Computed values

| Compound | Symmetry | Theory | ΔHf [eV per atom] |
|---|---|---|---|
| Ni5Pt3 | I-4m2 | MACE-MPA-0 (machine-learned potential) | -0.07 |
| CdPd2Zn | Fm-3m | RPA@r2SCAN | -0.53 |